Calculated properties

Q: What does HSE06 give for CdAg<sub>2</sub>GeSe<sub>3</sub>Te (space group Cm) (-0.5% strain applied along the [100] axis)?
A: The theoretical minimum direct band gap is 0.768 eV, the strain energy per atom is 0.126 meV atom⁻¹ and the uniaxial stress (tension positive) is -0.250 GPa.